We ran HSE06-D3(BJ) on the band of the rock of CH3 bonded to N (mixed with the antisymmetric N-C stretch of CH3 bonded to N; the lower in wavenumber of 2 such; 12 modes per cell) at the reacting site after the step Hf(NMe2)4 → Hf(NMe2)3* + NMe2* on AlN(10-10), clean surface (lateral cell size 0.9 nm²) (remark: the product may have lower forms) and found that its harmonic freq. (intensity-weighted avg.) is 1141 1/cm.
When an ordered monolayer of the thiol C11H22S (R-SH → RS* + H*, R = undec-10-enyl, H* on a surface anion) on unfunctionalized GaN(10-10) (2-molecule cell, 2.43 molecules/nm²) is calculated with rev-vdW-DF2 (remark: this kind of calculation missed its lab check), the monolayer height, measured from the uncoated surface's highest atom to the molecules' highest atom with H omitted is 8.1 Å.
When In(Si)–Ni(i) in Si (spin magnetic moments of 1 and 0 μB in charge states 0 and -1, respectively, metastable in charge state -1) is calculated with DFT-r2SCAN (remark: such values missed their lab check), the relaxation energy in charge state 0, from the equilibrium geometry of charge state -1 is 0.08 eV, the HR factor, q = 0, starting at the q = -1 geometry is 6.3, the effective vibrational quantum ħΩ at charge 0 along the generalized coordinate Q between charge states 0 and -1 is 13 meV, the relaxation energy in charge state -1, from the equilibrium geometry of charge state 0 is 0.07 eV, the HR factor, q = -1, starting at the q = 0 geometry is 6.2 and the effective vibrational quantum ħΩ at charge -1 along the generalized coordinate Q between charge states 0 and -1 is 12 meV.
We ran r2SCAN+rVV10 on the band of the bend of CH bonded to two C and Pt (mixed with the C-C stretch of CH bonded to two C and Pt; the highest in wavenumber of 7 such; one mode per cell) at the reacting site after the step Pt(MeCp)Me3 → Pt(MeCp)Me2* + Me* on Ru(0001) with a (2×2) O adlayer at quarter-monolayer coverage in hcp hollows (lateral cell size 1.0 nm²) (remark: the product may have lower forms) and found that its contrib. of named motion to band is 49 %.
When the point defect Rh(Zr) in monoclinic ZrO2 [P2_1/c] (Q = +1, S = 1, ~C1) is calculated with DFT-HSE06, the total spin population on the O atoms is 0.86 electrons, the total spin population on the Rh atoms is 1.14 electrons and the total spin population on the Zr atoms is 0.00 electrons.
We ran optB88-vdW//rev-vdW-DF2 on the elementary step CH3C(CH2)NC(CH2)NC(CH3)CH3* → CH3C(CH2)NC(CH2)NC(CH2)CH3* + H* on the Al/Cu-terminated η2-CuAl(001) surface, with cell axes ordered b < c < a (remark: the same calculation in rev-vdW-DF2 missed its lab check) and found that its activation energy from the adsorbed reactant is 1.05 eV.
When gaseous SnMe(OH)3 (name: trihydroxo(methyl)tin) is calculated with G0W0@ωB97X-D3(BJ)//ωB97X-D3(BJ), the binding energy of occupied level 1, counted from the highest, with levels of like energy grouped is 11.1 eV.
When one impact of a neutral 50 eV Ar atom on hydroxylated monoclinic HfO2(001), with 7.6 bridging OH per nm², after adding 7.6 HF per nm² (incident along the normal, aimed at a point 0.1 Å from the highest Hf atom, on a line that passes 0.70 Å from F at the top and 1.99 Å from H at the top, slab at 0 K, depths below the host's highest atom, negative above it) is calculated with r2SCAN molecular dynamics (remark: the total energy wasn't well conserved; one trajectory, not a mean), the increase in potential energy at t = 174.6 fs is 20.88 eV and the increase in potential energy at t = 376.8 fs is 17.66 eV.
We ran HSE06-D3(BJ) on r2SCAN+rVV10 geometries on one N atom on free-standing graphene with a divacancy whose 4 rim atoms each carry one H (as landed) (remark: an electronic state is unsure) and found that its total spin magnetic moment is 1 μ_B, its largest absolute site moment pointing against the main moment, in its PAW sphere is 0.16 μ_B and its largest magnitude among the atomic moments, PAW sphere is 0.58 μ_B.
We ran PBE0-D3(BJ) on r2SCAN+rVV10 geometries on the reaction Si-N + H2S → Si-SH + H-N of one molecule with one Si-N bond in amorphous SiOCN with 11% H (modelled as Si40O40N18C10H14) (at one 1.74 Å bond picked for a low transition state, with the attacked Si bonded to 1 O, 1 N and 2 C, and the leaving N to 1 H and 2 Si at angles of 113° and 121° to the bond) (remark: the same calculation in r2SCAN+rVV10 missed its lab check on reaction energies; the glass is a bond-switching model; the attacked bond doesn't fully break) and found that its E(product) − E(empty glass) − E(free molecule) is 0.11 eV.
We ran ωB97X-D3(BJ) on the reactant complex of the gas-phase abstraction Pt(CH3)2(cod) + Br → Pt(cyclo[CH2CH2CHCHCH2CHCHCH])(CH3)2 + HBr (doublet; cod: 1,5-cyclooctadiene) and found that its entropy minus the summed entropies of the isolated reactants, all at 1 bar and 298 K is -120.1 J/(mol K), its length of the additional Pt-Br bond between the two reactants is 2.59 Å, its Pt-Br Mayer bond order (extra bond between the reactants) is 0.73, its sum of Hirshfeld charges on the atoms of the first reactant is 0.29 e and its summed atomic spin populations Σρ_spin of the reactant 1 fragment is 0.67.
When TaAl3 [I4/mmm] (D022 structure, under a constant hydrostatic tension of 2 GPa, in shear on (001) along [010], other stresses relaxed, stress and strain counted from the hydrostatic state) is calculated with DFT-r2SCAN, the shear-induced dilatation at 1.4% shear strain is 0.0 %, the shear-induced dilatation at 3.5% shear strain is 0.1 %, the shear-induced dilatation at 7% shear strain is 0.5 %, the shear-induced dilatation at 10.5% shear strain is 1.1 %, the shear-induced dilatation at 14% shear strain is 1.8 % and the shear-induced dilatation at 17.5% shear strain is 2.8 %.